First-principles data

Al substituting for In (site 1 of 2) in ScIn4GaN6 in P3 (1 in 12) was studied in vdW-DF2 (remark: doubtful: it includes the strain energy of another functional's geometry), where its ΔE$_{sub}$ equals -3.4 eV.
A manganese dopant on a tungsten site in ReO3-type WO$_3$ (1 in 8) was studied in DFT (LDA) (remark: doubtful), where its ΔE$_{sub}$ equals 6.0 eV.
Within DFT-r2SCAN, a beryllium dopant on an iron site in awaruite (Ni$_3$Fe) (1 in 8) (remark: doubtful: it includes the strain energy of another functional's geometry) is found to have a ΔE$_{sub}$ of -0.2 eV.
A germanium dopant on a phosphorus site (next to 4 Ga) in Ga3 In1 P4 in #38 (1 in 16) was studied in DFT-r2SCAN, where its ΔE$_{sub}$ equals 1.5 eV.
Within DFT-PBEsol, a rhodium dopant on a cobalt site (site 1 of 2) in Co3 Mg1 O6 in #12 (1 in 9) is found to have a ΔE$_{sub}$ of 1.3 eV.
Within DFT-PBEsol, an arsenic dopant on a phosphorus site in Ir1 P1 Te1 in #61 (1 in 8) is found to have a ΔE$_{sub}$ of 0.4 eV.
Within rev-vdW-DF2, an indium dopant on a magnesium site in Mg1 Pd6 Ta1 in #123 (1 in 4) (remark: doubtful: it includes the strain energy of another functional's geometry) is found to have a ΔE$_{sub}$ of -0.1 eV.
Within SevenNet-0 (machine-learned potential), a silicon dopant on a phosphorus site (site 1 of 4) in Al1 Ga5 P6 in #25 (1 in 12) is found to have a ΔE$_{sub}$ of 1.5 eV.
A molybdenum dopant on a germanium site in argutite (GeO$_2$) (1 in 16) was studied in SCAN+rVV10 (remark: doubtful: it includes the strain energy of another functional's geometry), where its ΔE$_{sub}$ equals 0.2 eV.
Within MACE-MPA-0 (machine-learned potential), a germanium dopant on a silicon site in Co1 Si1 Ta1 in #62 (1 in 8) is found to have a ΔE$_{sub}$ of 1.0 eV.
Within DFT-r2SCAN, a sulfur dopant on a phosphorus site (6-fold site) in Au1 Cs1 P1 Rb1 in #38 (1 in 8) (remark: doubtful) is found to have a ΔE$_{sub}$ of -0.2 eV.
Within DFT-r2SCAN, an iron dopant on a cobalt site in Co3 Ir3 Mo1 W1 in #187 (1 in 9) is found to have a ΔE$_{sub}$ of 0.3 eV.